DFT results

formula, space group, case, method, remark, work function Φ [eV]
CaCu2As2 (calcium copper arsenide), P-3m1, "(11-20) face, 4.0 Å film", DFT-r2SCAN, -, 4.23
Ag2CuInS4 (silver copper indium sulfide), I-4, "(100) face, 11.2 Å film", DFT (LDA), -, 5.50
La4YAu5 intermetallic, P4/mmm, "(101) face, 14.4 Å film", r²SCAN+SOC, -, 3.29
Ca3IrSn3 intermetallic, C2/m, "(110) face, 8.4 Å film", DFT-PBEsol, -, 2.52
HfPtPdCu intermetallic, I-4m2, "(100) face, 4.0 Å film", DFT-r2SCAN, -, 4.52
(100)-oriented Zr3CP surface, Cmcm, 5.2 Å film, DFT-PBEsol, -, 3.46
GaAl5 intermetallic, P-6m2, "(11-20) face, 7.1 Å film", HISS+SOC, -, 4.17
PuCoC2 (plutonium cobalt carbide), Amm2, "(010) face, 6.7 Å film", DFT-r2SCAN, doubtful, 3.87
V4SiSb2, I4/mcm, "(101) surface, 10.5 Å film", DFT-PBEsol, -, 4.33
Ba2PdGa2 intermetallic, -, "(001) thin film, about 11 Å thick (on the ordered crystal's own axes), with Cd for the outermost Ga", MVS, "doubtful: the run may have ended in a false, metastable or unconverged electronic or spin state", 2.67
Sc5RhIn4 intermetallic, P4/mmm, "(110) face, 8.9 Å film", DFT (LDA), -, 3.56
Nb2B3 (niobium boride), Cmcm, "(001) face, 4.7 Å film", optPBE-vdW, -, 4.61